Relaxed structures from a DFT study of these cases:
- bis(cyclopentadienyl)dimethylhafnium adsorbed on bare Mo(110)
- the reaction HfCp2Me2 → Hf(C5H5)2Me* + Me* (HfCp2Me2 = bis(cyclopentadienyl)dimethylhafnium) on bare Mo(110)
- the reaction HfCp2Me2 → HfC6H8* + C5H5* + CH3* (in which further bonds part too; HfCp2Me2 = bis(cyclopentadienyl)dimethylhafnium) on bare Mo(110)
- the reaction HfCp2Me2 → C12H15Hf* + H* (by C-H scission; HfCp2Me2 = bis(cyclopentadienyl)dimethylhafnium) on bare Mo(110)

They can include metastable forms and reference structures, such as a clean host or a free molecule. Learned potentials proposed many of the starting structures, and made any amorphous part.

A slab (C12H16HfMo64), relaxed in r2SCAN+rVV10 with the first 32 atoms held:
93
Lattice="10.8912 0 0 -3.6304 10.2683 0 0 0 27.5" pbc="T T F"
Mo 0.908 1.284 6
Mo 3.63 1.284 6
Mo 6.353 1.284 6
Mo 9.076 1.284 6
Mo 0 3.851 6
Mo 2.723 3.851 6
Mo 5.446 3.851 6
Mo 8.168 3.851 6
Mo -0.908 6.418 6
Mo 1.815 6.418 6
Mo 4.538 6.418 6
Mo 7.261 6.418 6
Mo -1.815 8.985 6
Mo 0.908 8.985 6
Mo 3.63 8.985 6
Mo 6.353 8.985 6
Mo 0 0 8.223
Mo 2.723 0 8.223
Mo 5.446 0 8.223
Mo 8.168 0 8.223
Mo -0.908 2.567 8.223
Mo 1.815 2.567 8.223
Mo 4.538 2.567 8.223
Mo 7.261 2.567 8.223
Mo -1.815 5.134 8.223
Mo 0.908 5.134 8.223
Mo 3.63 5.134 8.223
Mo 6.353 5.134 8.223
Mo -2.723 7.701 8.223
Mo 0 7.701 8.223
Mo 2.723 7.701 8.223
Mo 5.446 7.701 8.223
Mo 0.911 1.285 10.45
Mo 8.16 3.837 10.417
Mo -0.009 3.853 10.443
Mo -0.903 6.413 10.441
Mo 4.531 6.423 10.445
Mo 0.921 8.994 10.444
Mo 3.629 1.285 10.464
Mo 6.347 1.285 10.457
Mo 9.077 1.275 10.455
Mo 2.721 3.857 10.476
Mo 5.438 3.855 10.456
Mo 1.822 6.416 10.469
Mo 7.269 6.411 10.453
Mo -1.808 8.989 10.456
Mo 3.631 8.985 10.454
Mo 6.354 8.988 10.453
Mo 6.41 5.157 12.53
Mo 5.441 0.001 12.581
Mo 8.162 0.005 12.589
Mo 1.78 2.563 12.611
Mo 4.588 2.553 12.608
Mo 7.282 2.568 12.579
Mo 9.969 2.572 12.554
Mo -1.766 5.156 12.607
Mo -0.039 7.684 12.599
Mo 2.739 7.671 12.643
Mo 5.449 7.705 12.575
Mo 8.107 7.753 12.58
Mo -0.914 10.246 12.583
Mo 7.259 10.254 12.595
Mo 0.931 5.134 12.68
Mo 3.575 5.131 12.709
H 4.873 4.501 14.065
C -0.304 5.999 14.393
H -1.386 5.619 14.536
H -0.426 7.129 14.526
H 2.862 8.289 14.725
H 4.074 3.011 14.775
H 1.561 1.799 14.86
C 4.131 4.118 14.887
H -0.626 3.286 15.336
H -0.018 5.788 15.45
Hf 2.121 5.021 15.537
C 2.798 7.517 15.508
H 4.871 6.73 15.606
C 1.444 2.54 15.657
H 4.861 4.273 15.694
C 0.271 3.266 15.943
C 3.894 6.816 16.06
H 0.743 7.868 16.287
C 1.705 7.393 16.406
C 2.372 2.776 16.705
H 3.35 2.33 16.795
C 0.476 3.98 17.143
C 3.479 6.244 17.278
C 2.13 6.621 17.503
C 1.772 3.654 17.624
H -0.247 4.616 17.632
H 4.088 5.635 17.93
H 1.532 6.365 18.362
H 2.217 4.007 18.541

A slab (C12H16HfMo64), relaxed in r2SCAN+rVV10 with the first 32 atoms held:
93
Lattice="10.8912 0 0 -3.6304 10.2683 0 0 0 27.5" pbc="T T F"
Mo 0.908 1.284 6
Mo 3.63 1.284 6
Mo 6.353 1.284 6
Mo 9.076 1.284 6
Mo 0 3.851 6
Mo 2.723 3.851 6
Mo 5.446 3.851 6
Mo 8.168 3.851 6
Mo -0.908 6.418 6
Mo 1.815 6.418 6
Mo 4.538 6.418 6
Mo 7.261 6.418 6
Mo -1.815 8.985 6
Mo 0.908 8.985 6
Mo 3.63 8.985 6
Mo 6.353 8.985 6
Mo 0 0 8.223
Mo 2.723 0 8.223
Mo 5.446 0 8.223
Mo 8.168 0 8.223
Mo -0.908 2.567 8.223
Mo 1.815 2.567 8.223
Mo 4.538 2.567 8.223
Mo 7.261 2.567 8.223
Mo -1.815 5.134 8.223
Mo 0.908 5.134 8.223
Mo 3.63 5.134 8.223
Mo 6.353 5.134 8.223
Mo -2.723 7.701 8.223
Mo 0 7.701 8.223
Mo 2.723 7.701 8.223
Mo 5.446 7.701 8.223
Mo 3.639 1.271 10.446
Mo 6.345 1.296 10.446
Mo 0.001 3.849 10.449
Mo 2.72 3.846 10.441
Mo 3.633 8.99 10.441
Mo 6.351 8.985 10.449
Mo 0.901 1.278 10.455
Mo 9.083 1.288 10.455
Mo 5.444 3.851 10.452
Mo 8.166 3.857 10.46
Mo -0.905 6.404 10.456
Mo 1.811 6.41 10.451
Mo 4.543 6.424 10.45
Mo 7.258 6.429 10.456
Mo -1.812 8.977 10.46
Mo 0.909 8.984 10.451
Mo 0.011 0 12.592
Mo 2.676 0.037 12.584
Mo 8.17 0.009 12.554
Mo 7.309 2.532 12.583
Mo 1.815 2.56 12.555
Mo 4.551 2.581 12.619
Mo 9.975 2.569 12.593
Mo 3.628 5.148 12.632
Mo 6.354 5.088 12.609
Mo 9.062 5.129 12.578
Mo -2.707 7.708 12.577
Mo 0 7.749 12.609
Mo 2.725 7.687 12.629
Mo 1.802 10.252 12.619
Mo 0.939 5.116 12.671
Mo 5.415 7.72 12.67
C 4.773 4.347 14.431
C 1.581 8.49 14.429
H 4.688 3.217 14.598
H 5.89 4.532 14.55
H 0.181 4.736 14.601
H 6.171 8.108 14.599
H 0.465 8.299 14.552
H 1.661 9.62 14.598
C 0.969 5.042 15.328
Hf 3.18 6.418 15.264
C 5.387 7.801 15.328
H 2.301 3.26 15.385
H 4.051 9.58 15.389
H 4.494 4.606 15.489
H 1.868 8.229 15.483
C 1.969 4.181 15.844
C 4.386 8.659 15.847
H 6.291 5.95 16.159
C 0.806 6.109 16.25
C 5.553 6.732 16.247
H 0.069 6.893 16.164
C 2.45 4.736 17.045
C 3.906 8.1 17.047
C 1.717 5.924 17.305
C 4.642 6.913 17.304
H 3.212 4.304 17.677
H 3.144 8.529 17.68
H 4.538 6.277 18.169
H 1.821 6.556 18.173

A slab (C12H16HfMo64), relaxed in r2SCAN+rVV10 with the first 32 atoms held:
93
Lattice="10.8912 0 0 -3.6304 10.2683 0 0 0 27.5" pbc="T T F"
Mo 0.908 1.284 6
Mo 3.63 1.284 6
Mo 6.353 1.284 6
Mo 9.076 1.284 6
Mo 0 3.851 6
Mo 2.723 3.851 6
Mo 5.446 3.851 6
Mo 8.168 3.851 6
Mo -0.908 6.418 6
Mo 1.815 6.418 6
Mo 4.538 6.418 6
Mo 7.261 6.418 6
Mo -1.815 8.985 6
Mo 0.908 8.985 6
Mo 3.63 8.985 6
Mo 6.353 8.985 6
Mo 0 0 8.223
Mo 2.723 0 8.223
Mo 5.446 0 8.223
Mo 8.168 0 8.223
Mo -0.908 2.567 8.223
Mo 1.815 2.567 8.223
Mo 4.538 2.567 8.223
Mo 7.261 2.567 8.223
Mo -1.815 5.134 8.223
Mo 0.908 5.134 8.223
Mo 3.63 5.134 8.223
Mo 6.353 5.134 8.223
Mo -2.723 7.701 8.223
Mo 0 7.701 8.223
Mo 2.723 7.701 8.223
Mo 5.446 7.701 8.223
Mo 0.905 1.275 10.438
Mo 2.733 3.843 10.444
Mo 8.173 3.849 10.438
Mo -0.912 6.421 10.437
Mo 4.545 6.423 10.437
Mo 0.911 8.981 10.438
Mo 3.621 1.284 10.46
Mo 6.345 1.29 10.454
Mo 9.076 1.283 10.455
Mo 0.011 3.842 10.458
Mo 5.441 3.859 10.459
Mo 1.827 6.41 10.458
Mo 7.262 6.413 10.461
Mo -1.811 8.985 10.462
Mo 3.631 8.984 10.455
Mo 6.354 8.985 10.465
Mo 7.275 2.568 12.585
Mo 9.968 2.56 12.571
Mo -1.806 5.126 12.593
Mo 6.387 5.138 12.56
Mo 0.839 5.181 12.579
Mo -2.722 7.699 12.591
Mo 0.011 7.696 12.593
Mo 2.724 7.716 12.571
Mo 5.445 7.705 12.589
Mo -0.902 10.232 12.561
Mo 1.821 10.254 12.585
Mo 4.549 10.259 12.599
Mo 7.256 10.267 12.588
Mo 4.577 2.536 12.679
Mo 1.828 2.564 12.681
Mo 3.638 5.125 12.681
C 2.022 4.348 14.507
C 1.983 2.888 14.839
C 3.391 4.855 14.844
H 1.144 4.977 14.751
C 3.393 2.466 14.853
C 4.244 3.654 14.859
H 3.713 1.508 15.233
H 5.254 3.658 15.24
H 1.158 2.356 15.302
H 3.629 5.807 15.306
H -0.382 4.405 16.492
H 1.18 6.593 16.501
Hf 2.702 3.856 16.958
C 0.354 4.656 17.245
C 1.178 5.812 17.25
H 2.01 1.118 17.465
H 3.759 1.323 17.532
H 5.443 3.701 17.535
H 5.053 5.418 17.48
C 2.806 1.791 17.804
C 4.683 4.44 17.811
C 0.655 3.902 18.401
C 1.984 5.766 18.41
H 0.211 2.958 18.677
H 2.73 6.492 18.693
H 2.761 1.807 18.897
H 4.651 4.47 18.904
C 1.665 4.585 19.115
H 2.137 4.244 20.024

A slab (C12H16HfMo64), relaxed in r2SCAN+rVV10 with the first 32 atoms held:
93
Lattice="10.8912 0 0 -3.6304 10.2683 0 0 0 27.5" pbc="T T F"
Mo 0.908 1.284 6
Mo 3.63 1.284 6
Mo 6.353 1.284 6
Mo 9.076 1.284 6
Mo 0 3.851 6
Mo 2.723 3.851 6
Mo 5.446 3.851 6
Mo 8.168 3.851 6
Mo -0.908 6.418 6
Mo 1.815 6.418 6
Mo 4.538 6.418 6
Mo 7.261 6.418 6
Mo -1.815 8.985 6
Mo 0.908 8.985 6
Mo 3.63 8.985 6
Mo 6.353 8.985 6
Mo 0 0 8.223
Mo 2.723 0 8.223
Mo 5.446 0 8.223
Mo 8.168 0 8.223
Mo -0.908 2.567 8.223
Mo 1.815 2.567 8.223
Mo 4.538 2.567 8.223
Mo 7.261 2.567 8.223
Mo -1.815 5.134 8.223
Mo 0.908 5.134 8.223
Mo 3.63 5.134 8.223
Mo 6.353 5.134 8.223
Mo -2.723 7.701 8.223
Mo 0 7.701 8.223
Mo 2.723 7.701 8.223
Mo 5.446 7.701 8.223
Mo 0.9 1.271 10.443
Mo 8.171 3.849 10.433
Mo 2.729 3.859 10.438
Mo 5.454 3.853 10.445
Mo 1.816 6.428 10.444
Mo 4.552 6.437 10.425
Mo 0.906 8.987 10.433
Mo 3.616 1.295 10.466
Mo 6.336 1.295 10.46
Mo 9.068 1.287 10.461
Mo 0.016 3.84 10.465
Mo -0.892 6.405 10.458
Mo 7.265 6.414 10.46
Mo -1.809 8.979 10.462
Mo 3.626 8.988 10.46
Mo 6.355 8.987 10.463
Mo 7.239 2.576 12.593
Mo 9.921 2.553 12.558
Mo 3.622 5.124 12.58
Mo 6.393 5.122 12.564
Mo 9.067 5.118 12.587
Mo 0.015 7.68 12.592
Mo 2.7 7.736 12.564
Mo 5.442 7.696 12.579
Mo 8.161 7.701 12.596
Mo -0.901 10.206 12.559
Mo 7.242 10.242 12.582
Mo 1.803 10.256 12.586
Mo 4.542 10.261 12.596
Mo 1.785 2.521 12.693
Mo 4.532 2.593 12.687
Mo 0.93 5.136 12.678
C 3.771 4.023 14.636
C 2.538 4.908 14.622
C 3.286 2.609 14.705
C 1.36 3.979 14.702
C 1.84 2.607 14.926
H 3.899 1.808 15.106
H 0.388 4.298 15.065
H 4.657 4.335 15.18
H 2.545 5.858 15.153
H 1.272 1.802 15.368
H 4.664 5.899 16.663
Hf 2.622 3.92 16.9
H 5.086 2.572 16.992
H -0.353 2.802 16.965
H -0.102 5.465 17.219
H 3.247 6.695 17.332
C 3.821 5.762 17.35
H 3.865 1.443 17.581
C 4.181 2.493 17.607
C 0.304 3.313 17.654
C 0.438 4.718 17.786
H 4.24 5.675 18.36
C 1.184 2.703 18.572
H 4.472 2.708 18.639
H 1.336 1.642 18.698
C 1.385 4.97 18.807
H 1.707 5.941 19.145
C 1.851 3.727 19.285
H 2.602 3.582 20.045

A slab (C12H16HfMo64), relaxed in r2SCAN+rVV10 with the first 32 atoms held:
93
Lattice="10.8912 0 0 -3.6304 10.2683 0 0 0 27.5" pbc="T T F"
Mo 0.908 1.284 6
Mo 3.63 1.284 6
Mo 6.353 1.284 6
Mo 9.076 1.284 6
Mo 0 3.851 6
Mo 2.723 3.851 6
Mo 5.446 3.851 6
Mo 8.168 3.851 6
Mo -0.908 6.418 6
Mo 1.815 6.418 6
Mo 4.538 6.418 6
Mo 7.261 6.418 6
Mo -1.815 8.985 6
Mo 0.908 8.985 6
Mo 3.63 8.985 6
Mo 6.353 8.985 6
Mo 0 0 8.223
Mo 2.723 0 8.223
Mo 5.446 0 8.223
Mo 8.168 0 8.223
Mo -0.908 2.567 8.223
Mo 1.815 2.567 8.223
Mo 4.538 2.567 8.223
Mo 7.261 2.567 8.223
Mo -1.815 5.134 8.223
Mo 0.908 5.134 8.223
Mo 3.63 5.134 8.223
Mo 6.353 5.134 8.223
Mo -2.723 7.701 8.223
Mo 0 7.701 8.223
Mo 2.723 7.701 8.223
Mo 5.446 7.701 8.223
Mo 0.905 1.275 10.438
Mo 2.734 3.843 10.443
Mo 8.173 3.848 10.438
Mo -0.913 6.421 10.436
Mo 4.545 6.423 10.438
Mo 0.911 8.981 10.438
Mo 3.621 1.284 10.46
Mo 6.344 1.29 10.455
Mo 9.077 1.283 10.456
Mo 0.012 3.842 10.459
Mo 5.442 3.859 10.459
Mo 1.827 6.41 10.458
Mo 7.262 6.413 10.462
Mo -1.811 8.985 10.462
Mo 3.631 8.984 10.455
Mo 6.353 8.984 10.465
Mo 7.276 2.567 12.584
Mo 9.968 2.561 12.572
Mo -1.807 5.125 12.593
Mo 6.389 5.139 12.56
Mo 0.84 5.183 12.578
Mo -2.722 7.701 12.591
Mo 0.011 7.696 12.593
Mo 2.724 7.719 12.571
Mo 5.445 7.705 12.588
Mo -0.9 10.234 12.561
Mo 1.82 10.254 12.584
Mo 4.55 10.26 12.599
Mo 7.257 10.267 12.588
Mo 4.575 2.542 12.678
Mo 1.827 2.563 12.684
Mo 3.638 5.124 12.683
C 2.015 4.352 14.511
C 3.404 2.481 14.839
C 1.988 2.892 14.842
C 4.246 3.678 14.838
C 3.381 4.871 14.84
H 1.132 4.973 14.754
H 3.734 1.528 15.226
H 5.255 3.691 15.223
H 1.172 2.353 15.312
H 3.614 5.823 15.306
H -0.375 4.394 16.52
H 1.175 6.591 16.509
Hf 2.715 3.861 16.955
C 0.367 4.651 17.265
C 1.185 5.811 17.259
H 2.022 1.124 17.476
H 3.773 1.322 17.514
H 5.458 3.698 17.517
H 5.074 5.417 17.456
C 2.826 1.796 17.799
C 4.702 4.443 17.794
C 0.684 3.901 18.42
C 2.004 5.772 18.41
H 0.248 2.955 18.702
H 2.75 6.502 18.683
H 2.799 1.816 18.893
H 4.677 4.477 18.888
C 1.698 4.59 19.122
H 2.182 4.254 20.026

A slab (C12H16HfMo64), relaxed in r2SCAN+rVV10 with the first 32 atoms held:
93
Lattice="10.8912 0 0 -3.6304 10.2683 0 0 0 27.5" pbc="T T F"
Mo 0.908 1.284 6
Mo 3.63 1.284 6
Mo 6.353 1.284 6
Mo 9.076 1.284 6
Mo 0 3.851 6
Mo 2.723 3.851 6
Mo 5.446 3.851 6
Mo 8.168 3.851 6
Mo -0.908 6.418 6
Mo 1.815 6.418 6
Mo 4.538 6.418 6
Mo 7.261 6.418 6
Mo -1.815 8.985 6
Mo 0.908 8.985 6
Mo 3.63 8.985 6
Mo 6.353 8.985 6
Mo 0 0 8.223
Mo 2.723 0 8.223
Mo 5.446 0 8.223
Mo 8.168 0 8.223
Mo -0.908 2.567 8.223
Mo 1.815 2.567 8.223
Mo 4.538 2.567 8.223
Mo 7.261 2.567 8.223
Mo -1.815 5.134 8.223
Mo 0.908 5.134 8.223
Mo 3.63 5.134 8.223
Mo 6.353 5.134 8.223
Mo -2.723 7.701 8.223
Mo 0 7.701 8.223
Mo 2.723 7.701 8.223
Mo 5.446 7.701 8.223
Mo 0.921 1.305 10.415
Mo 3.638 1.267 10.442
Mo 9.082 1.283 10.443
Mo -0.015 3.838 10.426
Mo -0.94 6.426 10.45
Mo 1.817 6.433 10.441
Mo 0.913 8.989 10.433
Mo 6.364 8.994 10.442
Mo 6.366 1.275 10.463
Mo 2.741 3.834 10.456
Mo 5.443 3.849 10.473
Mo 8.162 3.857 10.45
Mo 4.54 6.398 10.462
Mo 7.263 6.433 10.455
Mo -1.804 8.985 10.452
Mo 3.645 8.983 10.469
Mo 2.71 0.054 12.547
Mo 0.851 5.065 12.513
Mo 1.826 2.543 12.58
Mo 7.339 2.503 12.59
Mo 4.56 2.572 12.633
Mo 9.965 2.595 12.555
Mo 6.347 5.056 12.598
Mo 9.05 5.129 12.621
Mo -0.009 7.746 12.65
Mo 2.715 7.665 12.607
Mo 1.789 10.246 12.618
Mo -3.625 10.265 12.591
Mo 8.232 0.002 12.692
Mo 3.542 5.164 12.726
Mo -2.724 7.738 12.695
Mo 5.444 7.67 12.696
C 4.948 4.192 14.301
C 1.535 8.59 14.367
H 0.428 8.292 14.637
C 7.424 9.186 14.647
C 6.192 10.039 14.643
H 5.882 4.639 14.728
H 4.098 4.836 14.71
C 5.046 9.112 14.745
H 1.558 9.683 14.661
H 4.836 3.22 14.827
Hf 1.503 6.198 14.82
C 6.964 7.792 14.761
C 5.538 7.768 14.929
H 9.826 0.687 15.224
H 7.591 6.994 15.154
H 4.094 9.425 15.164
H -2.606 9.52 15.215
H 2.084 8.21 15.288
H 4.978 6.965 15.387
H 2.301 3.358 16.017
H -0.304 3.967 16.134
C 1.882 4.275 16.406
C 0.506 4.593 16.471
C 2.614 5.375 16.92
H 3.687 5.429 17.029
C 0.382 5.894 17.023
H -0.544 6.421 17.204
C 1.686 6.375 17.309
H 1.928 7.325 17.762

A slab (C12H16HfMo64), relaxed in r2SCAN+rVV10 with the first 32 atoms held:
93
Lattice="10.8912 0 0 -3.6304 10.2683 0 0 0 27.5" pbc="T T F"
Mo 0.908 1.284 6
Mo 3.63 1.284 6
Mo 6.353 1.284 6
Mo 9.076 1.284 6
Mo 0 3.851 6
Mo 2.723 3.851 6
Mo 5.446 3.851 6
Mo 8.168 3.851 6
Mo -0.908 6.418 6
Mo 1.815 6.418 6
Mo 4.538 6.418 6
Mo 7.261 6.418 6
Mo -1.815 8.985 6
Mo 0.908 8.985 6
Mo 3.63 8.985 6
Mo 6.353 8.985 6
Mo 0 0 8.223
Mo 2.723 0 8.223
Mo 5.446 0 8.223
Mo 8.168 0 8.223
Mo -0.908 2.567 8.223
Mo 1.815 2.567 8.223
Mo 4.538 2.567 8.223
Mo 7.261 2.567 8.223
Mo -1.815 5.134 8.223
Mo 0.908 5.134 8.223
Mo 3.63 5.134 8.223
Mo 6.353 5.134 8.223
Mo -2.723 7.701 8.223
Mo 0 7.701 8.223
Mo 2.723 7.701 8.223
Mo 5.446 7.701 8.223
Mo 0.908 1.284 10.425
Mo 3.629 1.281 10.45
Mo 6.354 1.283 10.435
Mo 9.078 1.285 10.45
Mo -0.001 3.849 10.447
Mo 2.716 3.833 10.444
Mo 8.145 3.862 10.449
Mo -0.907 6.418 10.438
Mo -1.814 8.987 10.447
Mo 0.931 8.973 10.449
Mo 6.36 9.002 10.445
Mo 5.417 3.862 10.471
Mo 1.836 6.405 10.463
Mo 4.538 6.418 10.466
Mo 7.24 6.43 10.462
Mo 3.659 8.973 10.472
Mo 5.441 0.003 12.558
Mo 8.147 0.08 12.607
Mo 4.56 2.487 12.606
Mo -0.905 2.602 12.572
Mo 1.804 2.582 12.586
Mo 7.266 2.563 12.557
Mo -1.798 5.129 12.559
Mo 0.849 5.168 12.56
Mo -2.666 7.668 12.56
Mo -0.017 7.706 12.557
Mo -0.91 10.233 12.572
Mo -3.619 10.252 12.587
Mo 3.615 5.085 12.726
Mo 6.308 5.188 12.739
Mo 2.771 7.647 12.741
Mo 5.459 7.749 12.728
C 3.223 3.202 14.289
C 5.856 9.632 14.292
H 7.319 4.601 14.423
H 1.758 8.231 14.421
H 2.236 2.867 14.7
H 3.336 4.29 14.669
H 5.743 8.547 14.675
H 6.841 9.969 14.704
H 3.983 2.645 14.867
H 5.093 10.193 14.864
C 6.664 5.154 15.174
Hf 4.537 6.415 15.186
C 2.413 7.677 15.173
H 1.397 5.691 15.328
H 7.678 7.14 15.33
C 2.069 6.421 15.759
C 7.006 6.41 15.761
H 5.47 3.457 15.99
H 3.609 9.373 15.989
C 5.838 4.463 16.114
C 3.239 8.367 16.113
C 2.726 6.322 16.999
C 6.349 6.509 17
C 5.648 5.296 17.228
C 3.427 7.534 17.227
H 2.674 5.479 17.671
H 6.4 7.352 17.673
H 5.063 5.06 18.104
H 4.011 7.77 18.103

A slab (C12H16HfMo64), relaxed in r2SCAN+rVV10 with the first 32 atoms held:
93
Lattice="10.8912 0 0 -3.6304 10.2683 0 0 0 27.5" pbc="T T F"
Mo 0.908 1.284 6
Mo 3.63 1.284 6
Mo 6.353 1.284 6
Mo 9.076 1.284 6
Mo 0 3.851 6
Mo 2.723 3.851 6
Mo 5.446 3.851 6
Mo 8.168 3.851 6
Mo -0.908 6.418 6
Mo 1.815 6.418 6
Mo 4.538 6.418 6
Mo 7.261 6.418 6
Mo -1.815 8.985 6
Mo 0.908 8.985 6
Mo 3.63 8.985 6
Mo 6.353 8.985 6
Mo 0 0 8.223
Mo 2.723 0 8.223
Mo 5.446 0 8.223
Mo 8.168 0 8.223
Mo -0.908 2.567 8.223
Mo 1.815 2.567 8.223
Mo 4.538 2.567 8.223
Mo 7.261 2.567 8.223
Mo -1.815 5.134 8.223
Mo 0.908 5.134 8.223
Mo 3.63 5.134 8.223
Mo 6.353 5.134 8.223
Mo -2.723 7.701 8.223
Mo 0 7.701 8.223
Mo 2.723 7.701 8.223
Mo 5.446 7.701 8.223
Mo 3.628 1.283 10.449
Mo 9.078 1.284 10.449
Mo 2.719 3.829 10.444
Mo 0.006 3.867 10.433
Mo 5.442 3.86 10.435
Mo 1.824 6.407 10.45
Mo 7.253 6.429 10.45
Mo -1.821 8.97 10.432
Mo 3.635 8.975 10.436
Mo 6.356 9.006 10.444
Mo 0.907 1.284 10.473
Mo 6.353 1.283 10.454
Mo 8.16 3.864 10.461
Mo -0.907 6.417 10.45
Mo 4.538 6.418 10.461
Mo 0.916 8.971 10.46
Mo 7.187 2.576 12.544
Mo -1.789 5.109 12.544
Mo -0.026 7.726 12.543
Mo 1.889 10.259 12.544
Mo 2.735 0.018 12.631
Mo 8.185 0.044 12.635
Mo 4.522 2.524 12.634
Mo 9.972 2.549 12.632
Mo 1.797 2.582 12.605
Mo 0.912 5.115 12.583
Mo 3.61 5.109 12.62
Mo -2.728 7.721 12.582
Mo 5.465 7.726 12.621
Mo -3.612 10.253 12.606
Mo 6.302 5.163 12.729
Mo 2.775 7.673 12.73
C 9.713 0.862 14.353
C 2.993 1.704 14.352
H 7.324 4.567 14.395
H 1.749 8.267 14.393
H 8.733 0.463 14.722
H 2.963 0.652 14.736
H 9.743 1.914 14.738
H 3.974 2.102 14.722
H 10.479 0.315 14.934
H 2.228 2.252 14.934
C 6.643 5.127 15.118
Hf 4.537 6.418 15.097
C 2.429 7.706 15.118
H 1.372 5.745 15.345
H 7.7 7.088 15.348
C 7.004 6.362 15.741
C 2.069 6.47 15.74
H 5.383 3.44 15.863
H 3.69 9.392 15.864
C 5.778 4.43 16.024
C 3.295 8.402 16.025
C 2.751 6.383 16.961
C 6.32 6.449 16.962
C 5.584 5.246 17.147
C 3.488 7.586 17.147
H 2.695 5.558 17.654
H 6.376 7.273 17.656
H 4.976 5.007 18.006
H 4.095 7.824 18.006
